Simulation summary

bare (0001)-oriented slab of hexagonal La$_{2}$O$_{3}$, surface O atom (bonded to 4 La; 0.7 Å below the adsorbate-free surface's top heavy atom) beside reacted MeOH (split into CH3O (on La) and H (on La and O)), 0.83 nm⁻² coverage; r²SCAN ΔSCF on r²SCAN+rVV10 geometries (remark: its lab check passed, but had no case like this; other products may be lower; a little less sure, as it converged slowly); O 1s core-level binding energy (CLBE, from the surface's pre-adsorption vacuum level, aligned to one measured peak) 533.10 eV
clean Pt(111) surface, O atom (in ClMoO2; bonded to Mo, and to Pt of the surface) of the adsorbed product of the step MoO2Cl2 → MoO2Cl* + Cl*, 0.94 nm⁻² coverage; r²SCAN ΔSCF on r²SCAN+rVV10 geometries (remark: its lab check passed, but had no case like this; the program warned about the relaxation's electronic state; the product may have lower forms); O 1s core-level binding energy (CLBE, Fermi-level reference, aligned to one measured peak) 529.78 eV
clean Rh(111) surface, O atom (in C4O4W; bonded to C, and to Rh of the surface) of reacted W(CO)6 (split into C4O4W (on Rh) and 2 × CO (on Rh)), 1.01 nm⁻² coverage; r²SCAN ΔSCF on r²SCAN+rVV10 geometries (remark: its lab check passed, but had no case like this; other products may be lower); O 1s core-level binding energy (CLBE, Fermi-level reference, aligned to one measured peak) 531.10 eV
amorphous HfO2 between Ru(0001) electrodes, O atom (bonded to 2 Hf at 1.99 to 2.12 Å and 1 Ru at 2.30 Å; 1.9 Å into the amorphous HfO2 from the electrode's outer plane) in a stack; PBEsol ΔSCF on r²SCAN geometries (remark: atoms' shifts narrowly missed their lab check; one small model of the interface; the stack has a lower, rebuilt form; the oxide's binding energies are probably too high); O 1s core-electron binding energy (CEBE) from the Fermi level, with one-line calibration to experiment 530.58 eV